First-principles data

reaction MoO(PhEt)* → MoO* + PhEt* on Mo(111), PhEt: ethylbenzene by RPBE//rev-vdW-DF2 => reaction barrier measured from the adsorbed reactant 0.81 eV
decomposition of surface-bound CH2ICHO to surface-bound CH2ICH and oxygen adatom on Ru(0001) by RPBE//rev-vdW-DF2 (remark: further bonds break past the saddle) => reaction barrier measured from the adsorbed reactant 1.20 eV, apparent activation barrier, referenced to the gas-phase reactant 0.60 eV
reaction (MeCp)* → cyclo[C(CH2)CHCHCHCH]* + H* on Rh(111) by rev-vdW-DF2 (remark: this method missed its lab check) => reaction barrier measured from the adsorbed reactant 0.38 eV